Simulation summary

formula & system & functional & remark & result \\
\hline
C on O's site with added F near the interface of amorphous Al2O3 on amorphous InGaZnO4 & 2.8 Å into the amorphous InGaZnO4 from interface 1 & r2SCAN & one site in one model; the glass itself may hold the carrier; includes a wider rearrangement of the stack; an unsure charge correction; the same calculation in HSE06 missed its lab check & ε(+4/+3) − E_VBM, a-InGaZnO4 0.51 eV \\
O vacancy in the vicinity of the a-InGaZnO4/a-SiO2 interface & 1.3 Å into the amorphous InGaZnO4 from interface 1, at a site bonded to 1 Ga + 2 In & TASK & one site in one model; the glass itself may hold the carrier; not converged with the cell's size; a lower structure may be missing; the same calculation in HSE06 missed its lab check & ε(+2/0) − E_VBM, a-InGaZnO4 2.00 eV \\